Calculated properties

compound  symmetry  theory  electron mean free path at 300 K [nm]
BaRhIrP2  I-4m2  phonons alone in PBEsol, at 300 K  4.9
Zr3TaCN3  P4/mmm  phonons alone in PBEsol, at 300 K  5.2